{"compound": "TaAgF₆", "space_group": "No. 12", "method": "r2SCAN meta-GGA", "me* [m_e]": 5.10}
{"compound": "MnKRbCl₆", "space_group": "No. 149", "method": "r2SCAN+U+rVV10", "energy above the convex hull [meV per atom]": 128, "theoretical density [g cm⁻³]": 2.30}